r²SCAN shifted to the HSE06 gap predicts that CrK3Rh2Se6 (space group C2/m, no. 12) has a calculated onset above band gap of 0.28 eV, an onset of direct absorption at 10 per μm of 2.31 eV, a direct absorption at 589 nm of 0.082 per μm and an efficiency of an ideal solar cell 0.5 μm thick by direct absorption of 16.3 %.